Calculated properties

Within r2SCAN, AgTaO3 in R-3 is found to have a vibrational free energy (50 K) of 58 meV/atom, a vibrational free energy (100 K) of 54 meV/atom, a vibrational free energy (200 K) of 40 meV/atom, a vibrational free energy (298 K) of 17 meV/atom, a vibrational free energy (600 K) of -91 meV/atom and a vibrational free energy (1000 K) of -290 meV/atom.
Hole transport in monoclinic Ge<sub>2</sub>P<sub>2</sub>S<sub>6</sub> in Pc was studied in HSE06+SOC, where its Seebeck coefficient at 900 K (doping 1e+18 per cm³) equals 743 μV/K, its Seebeck coefficient at 900 K (doping 1e+19 per cm³) equals 545 μV/K, its Seebeck coefficient at 900 K (doping 1e+20 per cm³) equals 347 μV/K and its Seebeck coefficient at 900 K (doping 1e+21 per cm³) equals 154 μV/K.
Hole transport in tetragonal Al<sub>4</sub>C<sub>2</sub>SeS in I-4 was studied in HSE06+SOC, where its Seebeck coefficient at 900 K (doping 1e+18 per cm³) equals 776 μV/K, its Seebeck coefficient at 900 K (doping 1e+19 per cm³) equals 578 μV/K, its Seebeck coefficient at 900 K (doping 1e+20 per cm³) equals 381 μV/K and its Seebeck coefficient at 900 K (doping 1e+21 per cm³) equals 196 μV/K.
Within r²SCAN+SOC, hole transport in 3R-AgInO<sub>2</sub> (remark: The undoped crystal's own electrons and holes change the coefficient by 10 μV/K or more up to 10¹⁸ per cm³ at 600 K and up to 10¹⁹ at 900 K, and the second set's often at heavier doping and lower temperature too. Those values, of which some even have their sign reversed, hang on the gap, and on giving electrons and holes the same relaxation time. r2SCAN usually makes a gap too narrow. HSE06 gives these bands a gap of 1.61 eV) is found to have a Seebeck coefficient at 900 K (doping 1e+18 per cm³) of -126 μV/K, a Seebeck coefficient at 900 K (doping 1e+19 per cm³) of 423 μV/K, a Seebeck coefficient at 900 K (doping 1e+20 per cm³) of 428 μV/K and a Seebeck coefficient at 900 K (doping 1e+21 per cm³) of 231 μV/K.